Relaxed structures from a DFT study of Fe on C's site in C (Fd-3m)

They can include metastable forms and reference structures, such as a clean host or a free molecule. Learned potentials proposed many of the starting structures, and made any amorphous part.

A periodic cell (C255Fe, charge -1, net moment 1 μB), relaxed in r2SCAN:
256
Lattice="-7.1195 7.1195 7.1195 7.1195 -7.1195 7.1195 7.1195 7.1195 -7.1195" pbc="T T T"
C 6.227 6.229 -6.227
C 7.115 5.343 -5.339
C 5.338 7.12 -5.338
C 6.227 4.45 -4.449
C 4.449 6.23 -4.449
C 3.559 3.559 -3.559
C 7.117 3.56 -3.561
C 5.338 5.34 -3.56
C 3.561 7.122 -3.558
C 2.67 2.67 -2.669
C 9.78 2.672 -2.667
C 4.449 4.449 -2.671
C 8.004 4.452 -2.672
C 2.674 6.235 -2.67
C 6.228 6.23 -2.671
C 4.45 8.01 -2.67
C 2.67 9.788 -2.669
C 3.559 1.78 -1.78
C 7.117 1.779 -1.779
C 1.786 3.564 -1.775
C 5.339 3.554 -1.786
C 8.895 3.559 -1.78
C 3.561 5.341 -1.78
C 7.118 5.336 -1.785
C 1.781 7.123 -1.779
C 5.34 7.119 -1.781
C 3.56 8.9 -1.78
C 10.647 1.771 -1.748
C 2.671 0.891 -0.889
C 6.227 0.89 -0.889
C 9.761 0.893 -0.862
C 0.907 2.67 -0.87
C 4.449 2.668 -0.891
C 8.004 2.668 -0.887
C 6.228 4.438 -0.901
C 2.673 4.452 -0.888
C 0.891 6.235 -0.887
C 4.451 6.226 -0.894
C 2.668 8.011 -0.891
C 3.558 0.003 -0.002
C 7.115 0 0.003
C 10.672 -0.003 0.01
C 1.788 1.783 0.01
C 5.338 1.779 0
C 8.884 1.776 0.015
C 0.002 3.566 0.01
C 3.561 3.559 0.002
C 7.118 3.554 -0.003
C 1.782 5.343 0.003
C 5.343 5.32 -0.02
C 0 7.124 0.003
C 3.562 7.121 0
C 1.769 8.903 -0.009
C 2.666 -0.885 0.888
C 6.227 -0.888 0.89
C 9.786 -0.892 0.896
C 0.89 0.892 0.892
C 4.449 0.891 0.891
C 8 0.89 0.899
C 11.567 0.889 0.893
C -0.89 2.672 0.893
C 2.674 2.669 0.896
C 6.228 2.668 0.891
C 9.786 2.668 0.895
C 4.451 4.446 0.887
C 8.012 4.441 0.887
C 0.891 4.453 0.896
C -0.891 6.238 0.899
C 2.671 6.232 0.893
C 6.23 6.194 0.854
C 0.887 8.012 0.89
C 4.454 8.009 0.887
C -0.891 9.79 0.89
C 2.65 9.79 0.872
C 0.884 11.572 0.888
C 5.363 7.081 1.741
C 3.553 -1.77 1.777
C 7.116 -1.779 1.783
C 10.678 -1.782 1.783
C 1.776 0.004 1.78
C 5.338 0.001 1.781
C 8.896 0 1.784
C -0.001 1.781 1.781
C 3.561 1.781 1.783
C 7.115 1.778 1.784
C 10.678 1.779 1.782
C -1.779 3.56 1.782
C 1.781 3.56 1.783
C 5.339 3.558 1.78
C 8.902 3.554 1.781
C 0 5.343 1.784
C 3.562 5.34 1.782
C 7.127 5.324 1.772
C -1.779 7.124 1.784
C 1.778 7.122 1.783
C -0.002 8.901 1.781
C 3.536 8.914 1.764
C -1.782 10.677 1.783
C 1.77 10.686 1.777
C 6.226 -2.664 2.673
C 9.79 -2.669 2.671
C 2.642 -2.643 2.673
C 0.881 -0.881 2.671
C 4.447 -0.887 2.67
C 8.009 -0.888 2.672
C -0.892 0.892 2.671
C 2.669 0.892 2.67
C 6.227 0.891 2.672
C 9.789 0.89 2.672
C -2.668 2.667 2.672
C 0.889 2.67 2.671
C 4.45 2.67 2.671
C 8.008 2.668 2.671
C -0.891 4.45 2.672
C 2.669 4.448 2.671
C 6.231 4.446 2.668
C -2.669 6.23 2.671
C 0.887 6.229 2.672
C 4.454 6.227 2.67
C -0.891 8.011 2.672
C 2.663 8.012 2.673
C -2.67 9.788 2.671
C 0.886 9.791 2.67
Fe 5.391 8.846 3.508
C 3.528 -3.529 3.551
C 7.135 -3.537 3.575
C 1.765 -1.765 3.557
C 5.337 -1.777 3.562
C 8.908 -1.77 3.563
C -0.005 0.004 3.559
C 3.559 0.002 3.559
C 7.118 0.001 3.561
C -1.78 1.779 3.56
C 1.779 1.781 3.559
C 5.339 1.78 3.56
C 8.899 1.779 3.561
C -3.554 3.554 3.56
C -0.003 3.557 3.561
C 3.56 3.56 3.56
C 7.119 3.558 3.56
C -1.78 5.34 3.561
C 1.769 5.331 3.563
C 5.34 5.339 3.559
C -3.559 7.119 3.559
C -0.002 7.12 3.561
C 3.536 7.104 3.575
C -1.781 8.899 3.56
C 1.776 8.901 3.562
C 2.667 -0.886 4.448
C 0.889 0.891 4.448
C 4.452 0.891 4.447
C -0.891 2.669 4.45
C 2.67 2.67 4.448
C 6.228 2.67 4.449
C 0.884 4.445 4.45
C 8.012 4.446 4.448
C -4.447 6.227 4.448
C 6.229 6.227 4.445
C -2.67 8.01 4.449
C -0.892 9.787 4.447
C 4.447 -2.661 4.452
C 8.027 -2.65 4.451
C 6.229 -0.887 4.452
C 8.008 0.891 4.45
C -2.669 4.449 4.45
C 4.449 4.449 4.45
C -0.891 6.23 4.45
C 2.649 6.212 4.451
C 0.886 8.009 4.452
C 6.301 -4.341 4.559
C 4.339 7.938 4.56
C 3.56 -1.776 5.34
C 7.122 -1.77 5.346
C 1.783 0.001 5.334
C 5.34 0.002 5.34
C 0 1.779 5.338
C 3.565 1.779 5.334
C 7.116 1.781 5.338
C -1.781 3.559 5.34
C 1.778 3.558 5.339
C 5.339 3.56 5.339
C 8.897 3.559 5.338
C -3.56 5.341 5.338
C -0.004 5.338 5.341
C 3.555 5.333 5.344
C 7.117 5.34 5.337
C -1.782 7.122 5.338
C 1.77 7.117 5.347
C 7.135 -5.325 5.363
C 5.348 -3.529 5.371
C 5.324 7.104 5.363
C 6.226 -6.227 6.236
C 4.446 -4.447 6.239
C 2.67 -2.671 6.229
C 0.893 -0.894 6.221
C 4.451 -0.886 6.232
C -0.888 0.888 6.226
C 2.681 0.891 6.218
C 6.229 0.892 6.23
C -2.671 2.67 6.229
C 0.892 2.668 6.226
C 4.451 2.67 6.229
C 8.003 2.669 6.225
C 2.667 4.446 6.232
C 6.228 4.448 6.23
C -4.452 4.452 6.226
C -0.892 4.45 6.228
C -2.67 6.235 6.225
C 0.884 6.227 6.233
C 4.448 6.212 6.25
C 6.226 -2.643 6.257
C 7.116 -7.117 7.121
C 5.337 -5.338 7.123
C 3.559 -3.56 7.124
C 1.782 -1.783 7.117
C 5.342 -1.765 7.134
C 0.008 -0.008 7.104
C 3.565 0.001 7.116
C -1.779 1.779 7.119
C 1.799 1.776 7.1
C 5.34 1.781 7.12
C -3.565 3.564 7.113
C -0.002 3.557 7.12
C 3.56 3.558 7.121
C 7.116 3.56 7.118
C -5.343 5.343 7.117
C -1.784 5.35 7.111
C 1.776 5.337 7.123
C 5.336 5.331 7.13
C 4.451 -2.668 8.014
C 2.678 -0.894 8.006
C 0.926 0.889 7.973
C 4.451 0.891 8.01
C -0.89 2.665 8.007
C 2.673 2.668 8.007
C 0.887 4.447 8.012
C 4.449 4.445 8.015
C -2.671 4.469 7.992
C 3.565 -1.783 8.9
C 1.795 -0.008 8.891
C 0.039 1.756 8.86
C 3.561 1.779 8.899
C -1.795 3.583 8.884
C 1.779 3.557 8.901
C -0.721 0.722 9.62
C -2.779 2.778 9.717
C 2.681 -2.681 9.791
C 0.925 -0.926 9.789
C 2.673 0.888 9.787
C 0.892 2.665 9.789
C 1.799 -1.8 10.675
C 0.039 -0.039 10.656
C 1.78 1.779 10.678
C 0.892 0.889 11.564
C 1.779 0.002 12.457
C 0.887 -0.887 13.347

A periodic cell (C511Fe, charge +1, net moment 1 μB), relaxed in r2SCAN:
512
Lattice="0 0 14.239 0 -14.239 0 14.239 0 0" pbc="T T T"
C 1.792 -12.459 0.014
C 5.339 -12.459 0.001
C 8.886 -12.459 0.014
C 12.459 -12.459 0.011
C 0.006 -10.673 0.014
C 3.564 -10.677 0.003
C 7.117 -10.678 0.002
C 10.677 -10.677 0.007
C 1.783 -8.896 0.003
C 5.34 -8.898 0.001
C 8.898 -8.898 0.001
C 12.459 -8.886 0.014
C 0.001 -7.115 0.003
C 3.561 -7.118 0.001
C 7.119 -7.119 0.001
C 10.678 -7.117 0.002
C 1.781 -5.339 0.001
C 5.339 -5.339 0.001
C 8.898 -5.34 0.001
C 12.459 -5.339 0.001
C 0.001 -3.562 0.002
C 3.56 -3.56 0.001
C 7.118 -3.561 0.001
C 10.677 -3.564 0.003
C 1.78 -1.781 0.001
C 5.339 -1.781 0.001
C 8.896 -1.783 0.003
C 12.459 -1.792 0.014
C 0.002 -0.002 0.007
C 3.562 -0.001 0.002
C 7.115 -0.001 0.003
C 10.673 -0.006 0.014
C 8.001 -13.35 0.898
C 11.567 -13.351 0.898
C 0.894 -13.349 0.896
C 4.451 -13.349 0.892
C 2.677 -11.567 0.898
C 6.228 -11.569 0.892
C 9.785 -11.569 0.896
C 13.351 -11.567 0.898
C 0.894 -9.784 0.898
C 4.451 -9.787 0.892
C 8.008 -9.788 0.891
C 11.569 -9.785 0.896
C 2.672 -8.007 0.892
C 6.229 -8.008 0.89
C 9.788 -8.008 0.891
C 13.35 -8.001 0.898
C 0.891 -6.227 0.892
C 4.45 -6.229 0.891
C 8.008 -6.229 0.89
C 11.569 -6.228 0.892
C 6.229 -4.45 0.891
C 9.787 -4.452 0.892
C 13.349 -4.451 0.892
C 2.67 -4.449 0.89
C 0.89 -2.671 0.891
C 4.449 -2.67 0.89
C 8.007 -2.672 0.892
C 11.567 -2.677 0.898
C 2.671 -0.89 0.891
C 6.227 -0.891 0.892
C 9.784 -0.894 0.898
C 13.349 -0.894 0.896
C 0.002 -12.459 1.784
C 3.563 -12.459 1.784
C 7.115 -12.459 1.784
C 10.677 -12.459 1.784
C 1.784 -10.677 1.785
C 5.34 -10.678 1.781
C 8.897 -10.678 1.782
C 12.459 -10.677 1.784
C 0.001 -8.895 1.785
C 3.561 -8.898 1.781
C 7.119 -8.898 1.78
C 10.677 -8.897 1.782
C 1.781 -7.118 1.781
C 5.34 -7.119 1.78
C 8.898 -7.119 1.78
C 12.459 -7.115 1.784
C 0.001 -5.339 1.781
C 3.56 -5.339 1.78
C 7.118 -5.34 1.78
C 10.678 -5.34 1.781
C 1.781 -3.56 1.78
C 5.339 -3.56 1.78
C 8.898 -3.561 1.781
C 12.459 -3.564 1.784
C 0.001 -1.782 1.782
C 3.56 -1.781 1.78
C 7.118 -1.781 1.781
C 10.677 -1.784 1.785
C 1.782 -0.001 1.782
C 5.339 -0.001 1.781
C 8.895 -0.002 1.785
C 12.459 -0.002 1.784
C 2.672 -13.349 2.671
C 6.227 -13.349 2.671
C 9.787 -13.35 2.672
C 13.35 -13.35 2.672
C 0.892 -11.568 2.672
C 4.451 -11.568 2.671
C 8.007 -11.569 2.671
C 11.568 -11.568 2.672
C 2.672 -9.787 2.672
C 6.229 -9.788 2.67
C 9.787 -9.787 2.671
C 13.35 -9.787 2.672
C 0.891 -8.007 2.672
C 4.45 -8.008 2.67
C 8.008 -8.008 2.669
C 11.568 -8.007 2.671
C 2.671 -6.229 2.67
C 6.229 -6.229 2.67
C 9.788 -6.229 2.67
C 13.349 -6.227 2.671
C 8.008 -4.45 2.67
C 11.568 -4.451 2.671
C 0.891 -4.45 2.67
C 4.45 -4.45 2.67
C 2.67 -2.671 2.669
C 6.229 -2.671 2.67
C 9.787 -2.672 2.672
C 13.349 -2.672 2.671
C 0.891 -0.891 2.671
C 4.45 -0.891 2.67
C 8.007 -0.891 2.672
C 11.568 -0.892 2.672
C 1.782 -12.459 3.56
C 5.339 -12.459 3.56
C 8.897 -12.459 3.56
C 12.459 -12.459 3.56
C 0.001 -10.678 3.56
C 3.561 -10.678 3.56
C 7.117 -10.678 3.559
C 10.678 -10.678 3.559
C 1.781 -8.897 3.56
C 5.339 -8.898 3.56
C 8.897 -8.897 3.559
C 12.459 -8.897 3.56
C 0.001 -7.117 3.56
C 3.56 -7.119 3.56
C 7.118 -7.119 3.559
C 10.678 -7.118 3.559
C 1.78 -5.339 3.56
C 5.339 -5.339 3.56
C 8.898 -5.339 3.56
C 12.459 -5.339 3.56
C 0.001 -3.561 3.559
C 3.56 -3.56 3.559
C 7.118 -3.56 3.56
C 10.678 -3.561 3.56
C 1.781 -1.781 3.559
C 5.339 -1.781 3.56
C 8.897 -1.781 3.56
C 12.459 -1.782 3.56
C 0.001 -0.001 3.559
C 3.561 -0.001 3.559
C 7.117 -0.001 3.56
C 10.677 -0.001 3.56
C 0.892 -13.35 4.447
C 4.451 -13.349 4.448
C 8.007 -13.349 4.448
C 11.568 -13.35 4.447
C 2.672 -11.569 4.448
C 6.227 -11.568 4.448
C 9.787 -11.568 4.447
C 13.35 -11.568 4.447
C 0.891 -9.787 4.448
C 4.45 -9.788 4.449
C 8.007 -9.787 4.447
C 11.568 -9.787 4.447
C 2.67 -8.008 4.45
C 6.229 -8.008 4.449
C 9.787 -8.007 4.447
C 13.349 -8.007 4.448
C 0.891 -6.229 4.449
C 4.45 -6.229 4.449
C 8.008 -6.229 4.449
C 11.568 -6.227 4.448
C 2.671 -4.45 4.449
C 13.349 -4.451 4.448
C 6.229 -4.45 4.449
C 9.788 -4.45 4.449
C 0.891 -2.672 4.447
C 4.45 -2.671 4.449
C 8.008 -2.671 4.45
C 11.568 -2.672 4.448
C 2.672 -0.891 4.447
C 6.229 -0.891 4.449
C 9.787 -0.891 4.448
C 13.35 -0.892 4.447
C 0.002 -12.459 5.335
C 3.563 -12.459 5.336
C 7.115 -12.459 5.336
C 10.677 -12.459 5.335
C 1.782 -10.678 5.337
C 5.339 -10.678 5.338
C 8.895 -10.677 5.335
C 12.459 -10.677 5.335
C 0.001 -8.897 5.337
C 3.56 -8.898 5.339
C 7.118 -8.898 5.338
C 10.677 -8.895 5.335
C 1.781 -7.119 5.339
C 5.339 -7.119 5.339
C 8.898 -7.118 5.338
C 12.459 -7.115 5.336
C 0.001 -5.34 5.338
C 3.56 -5.34 5.339
C 7.118 -5.339 5.339
C 10.678 -5.339 5.338
C 1.781 -3.561 5.338
C 5.34 -3.56 5.339
C 8.898 -3.56 5.339
C 12.459 -3.564 5.336
C 0.001 -1.784 5.335
C 3.561 -1.781 5.338
C 7.119 -1.781 5.339
C 10.677 -1.782 5.337
C 1.784 -0.001 5.335
C 5.34 -0.001 5.338
C 8.897 -0.001 5.337
C 12.459 -0.002 5.335
C 2.677 -13.35 6.221
C 13.351 -13.351 6.221
C 6.228 -13.349 6.228
C 9.785 -13.349 6.223
C 0.894 -11.569 6.223
C 4.451 -11.569 6.228
C 8.001 -11.568 6.221
C 11.567 -11.567 6.221
C 2.671 -9.788 6.228
C 6.227 -9.787 6.227
C 9.784 -9.784 6.221
C 13.349 -9.785 6.223
C 0.89 -8.008 6.228
C 4.449 -8.008 6.229
C 8.007 -8.007 6.227
C 11.567 -8.001 6.221
C 2.67 -6.229 6.229
C 6.229 -6.229 6.229
C 9.787 -6.227 6.227
C 13.349 -6.228 6.228
C 0.891 -4.451 6.227
C 4.45 -4.45 6.229
C 11.569 -4.451 6.228
C 8.008 -4.449 6.229
C 2.672 -2.672 6.227
C 6.229 -2.67 6.229
C 9.788 -2.671 6.228
C 13.35 -2.677 6.221
C 0.894 -0.894 6.221
C 4.451 -0.891 6.227
C 8.008 -0.89 6.228
C 11.569 -0.894 6.223
C 1.792 -12.459 7.106
C 5.339 -12.459 7.118
C 8.886 -12.459 7.106
C 12.459 -12.459 7.109
C 0.002 -10.677 7.112
C 3.562 -10.678 7.118
C 7.115 -10.677 7.116
C 10.673 -10.673 7.105
C 1.78 -8.898 7.118
C 5.339 -8.898 7.118
C 8.896 -8.896 7.116
C 12.459 -8.886 7.106
C 0.001 -7.117 7.118
C 3.56 -7.119 7.119
C 7.118 -7.118 7.118
C 10.677 -7.115 7.116
C 1.781 -5.34 7.118
C 5.339 -5.339 7.119
C 8.898 -5.339 7.118
C 12.459 -5.339 7.118
C 0.001 -3.564 7.116
C 3.561 -3.561 7.118
C 7.119 -3.56 7.119
C 10.678 -3.562 7.118
C 1.783 -1.783 7.116
C 5.34 -1.781 7.118
C 8.898 -1.781 7.118
C 12.459 -1.792 7.106
C 0.006 -0.006 7.105
C 3.564 -0.001 7.116
C 7.117 -0.001 7.118
C 10.677 -0.002 7.112
C 0.914 -13.354 7.982
C 4.451 -13.35 8.007
C 8.004 -13.349 8.006
C 11.568 -13.35 7.992
C 2.674 -11.569 8.006
C 6.227 -11.568 8.007
C 9.764 -11.563 7.981
C 13.35 -11.568 7.992
C 0.89 -9.788 8.008
C 4.45 -9.788 8.008
C 8.003 -9.785 8.005
C 11.563 -9.764 7.981
C 2.67 -8.008 8.009
C 6.227 -8.007 8.008
C 9.785 -8.003 8.005
C 13.349 -8.004 8.006
C 0.891 -6.229 8.008
C 4.45 -6.229 8.009
C 8.007 -6.227 8.008
C 11.568 -6.228 8.007
C 2.671 -4.451 8.008
C 9.788 -4.45 8.008
C 13.35 -4.451 8.007
C 6.229 -4.45 8.009
C 0.894 -2.676 8.005
C 4.451 -2.672 8.008
C 8.008 -2.67 8.009
C 11.569 -2.674 8.006
C 2.676 -0.894 8.005
C 6.229 -0.891 8.008
C 9.788 -0.89 8.008
C 13.354 -0.915 7.982
C 0.028 -12.464 8.867
C 3.562 -12.459 8.897
C 7.116 -12.459 8.897
C 10.651 -12.454 8.866
C 1.784 -10.678 8.897
C 5.339 -10.678 8.898
C 8.888 -10.674 8.893
C 12.454 -10.651 8.866
C 0.001 -8.895 8.897
C 3.561 -8.898 8.898
C 7.115 -8.896 8.898
C 10.674 -8.888 8.893
C 1.781 -7.117 8.898
C 5.339 -7.118 8.898
C 8.896 -7.115 8.898
C 12.459 -7.116 8.897
C 0.001 -5.34 8.898
C 3.561 -5.34 8.898
C 7.118 -5.339 8.898
C 10.678 -5.339 8.898
C 1.783 -3.563 8.898
C 5.34 -3.561 8.898
C 8.897 -3.561 8.898
C 12.459 -3.562 8.897
C 0.004 -1.79 8.893
C 3.563 -1.783 8.898
C 7.117 -1.781 8.898
C 10.677 -1.784 8.897
C 1.79 -0.004 8.893
C 5.34 -0.001 8.898
C 8.895 -0.001 8.897
C 12.463 -0.028 8.867
C 13.464 -13.464 9.663
C 11.453 -11.453 9.662
C 2.675 -13.35 9.787
C 6.228 -13.349 9.789
C 9.778 -13.347 9.788
C 0.9 -11.571 9.788
C 4.451 -11.568 9.789
C 8.004 -11.567 9.787
C 2.674 -9.786 9.789
C 6.228 -9.787 9.788
C 9.768 -9.768 9.783
C 13.347 -9.778 9.788
C 0.892 -8.005 9.789
C 4.45 -8.008 9.789
C 8.003 -8.003 9.788
C 11.567 -8.004 9.787
C 2.671 -6.228 9.789
C 6.228 -6.228 9.789
C 9.787 -6.228 9.788
C 13.349 -6.228 9.789
C 0.891 -4.451 9.788
C 4.451 -4.451 9.789
C 8.008 -4.45 9.789
C 11.568 -4.451 9.789
C 2.676 -2.676 9.788
C 6.228 -2.671 9.789
C 9.786 -2.674 9.789
C 13.35 -2.675 9.787
C 0.911 -0.911 9.783
C 4.451 -0.891 9.788
C 8.005 -0.892 9.789
C 11.571 -0.9 9.788
C 1.786 -12.459 10.679
C 5.339 -12.459 10.679
C 8.893 -12.459 10.679
Fe 12.458 -12.458 10.68
C 0.021 -10.657 10.681
C 3.562 -10.677 10.679
C 7.116 -10.677 10.679
C 10.658 -10.658 10.677
C 1.79 -8.889 10.679
C 5.339 -8.898 10.679
C 8.889 -8.889 10.679
C 12.459 -8.893 10.679
C 0.001 -7.117 10.679
C 3.562 -7.116 10.679
C 7.116 -7.116 10.679
C 10.677 -7.117 10.679
C 1.781 -5.339 10.679
C 5.339 -5.339 10.679
C 8.898 -5.339 10.679
C 12.459 -5.339 10.679
C 0.001 -3.562 10.679
C 3.562 -3.562 10.679
C 7.116 -3.562 10.679
C 10.677 -3.562 10.679
C 1.79 -1.79 10.679
C 5.339 -1.781 10.679
C 8.889 -1.79 10.679
C 12.459 -1.786 10.679
C 0.021 -0.021 10.678
C 3.562 -0.001 10.679
C 7.116 -0.001 10.679
C 10.657 -0.021 10.681
C 8.004 -13.351 11.571
C 0.9 -13.347 11.57
C 4.451 -13.349 11.57
C 2.675 -11.567 11.571
C 6.228 -11.568 11.57
C 9.778 -11.571 11.57
C 0.911 -9.768 11.576
C 4.451 -9.787 11.57
C 8.005 -9.787 11.569
C 11.571 -9.778 11.57
C 2.676 -8.003 11.571
C 6.228 -8.008 11.569
C 9.786 -8.005 11.569
C 13.35 -8.004 11.571
C 0.891 -6.228 11.57
C 4.451 -6.228 11.569
C 8.008 -6.228 11.569
C 11.568 -6.228 11.57
C 2.671 -4.45 11.569
C 6.228 -4.451 11.569
C 9.787 -4.451 11.57
C 13.349 -4.451 11.57
C 0.892 -2.674 11.569
C 4.45 -2.671 11.569
C 8.003 -2.676 11.571
C 11.567 -2.675 11.571
C 2.674 -0.892 11.569
C 6.228 -0.891 11.57
C 9.768 -0.911 11.576
C 13.347 -0.9 11.57
C 11.452 -13.466 11.696
C 13.466 -11.452 11.696
C 0.028 -12.454 12.492
C 3.562 -12.459 12.461
C 7.116 -12.459 12.461
C 10.651 -12.464 12.492
C 1.79 -10.674 12.465
C 5.34 -10.678 12.46
C 8.895 -10.678 12.461
C 12.464 -10.651 12.492
C 0.004 -8.888 12.465
C 3.563 -8.896 12.461
C 7.117 -8.898 12.46
C 10.678 -8.895 12.461
C 1.783 -7.115 12.461
C 5.34 -7.118 12.46
C 8.898 -7.118 12.46
C 12.459 -7.116 12.461
C 0.001 -5.339 12.46
C 3.561 -5.339 12.46
C 7.118 -5.34 12.46
C 10.678 -5.34 12.46
C 1.781 -3.561 12.46
C 5.339 -3.561 12.46
C 8.896 -3.563 12.461
C 12.459 -3.562 12.461
C 0.001 -1.784 12.461
C 3.561 -1.781 12.46
C 7.115 -1.783 12.461
C 10.674 -1.79 12.465
C 1.784 -0.001 12.461
C 5.339 -0.001 12.46
C 8.888 -0.004 12.465
C 12.454 -0.028 12.492
C 8.008 -8.008 13.35
C 6.229 -6.229 13.35
C 4.45 -4.45 13.35
C 2.67 -2.67 13.35
C 9.764 -13.355 13.377
C 2.674 -13.349 13.353
C 6.227 -13.35 13.351
C 13.349 -13.349 13.366
C 0.915 -11.563 13.377
C 4.451 -11.568 13.351
C 8.004 -11.569 13.353
C 11.568 -11.568 13.366
C 2.676 -9.785 13.353
C 6.229 -9.788 13.35
C 9.788 -9.789 13.35
C 13.354 -9.764 13.377
C 0.894 -8.003 13.353
C 4.451 -8.007 13.35
C 11.569 -8.004 13.353
C 2.671 -6.227 13.35
C 9.788 -6.229 13.35
C 13.35 -6.228 13.351
C 0.891 -4.45 13.35
C 8.007 -4.451 13.35
C 11.568 -4.451 13.351
C 6.227 -2.672 13.35
C 9.785 -2.676 13.353
C 13.349 -2.674 13.353
C 0.89 -0.89 13.35
C 4.45 -0.891 13.35
C 8.002 -0.894 13.353
C 11.563 -0.915 13.377
